First-principles data

formula; symmetry; case; method; remark; E_surf [J/m2]
Pb2STe(11-20) surface; R3m; 8.5 Å thin film; MACE-MPA-0 (machine-learned potential); -; 0.2
La2Pd2Pt(100) surface; Immm; 12.4 Å thin film; MACE-MPA-0 (machine-learned potential); -; 1.0
PdTa5(010) surface; Cmmm; 13.5 Å thin film; BEEF-vdW; doubtful: it includes the strain energy of another functional's geometry; 2.9
BaPb4Se5(010) surface; Immm; 9.3 Å thin film; DFT-r2SCAN; -; 0.3
Al2Cu; P21/m; (010) surface, 9.7 Å film; EAM (force field); -; 1.3
C2HfS2Sc3(11-20) surface; P3m1; 5.1 Å thin film; DFT-HSE06; doubtful: it includes the strain energy of another functional's geometry; 2.1
YPd2Sn; P63/mmc; (10-10) surface, 7.8 Å film; mBEEF; doubtful: it includes the strain energy of another functional's geometry; 1.5
Au5Hf3(110) surface; P4/mmm; 12.4 Å thin film; DFT (LDA); doubtful: it includes the strain energy of another functional's geometry; 1.9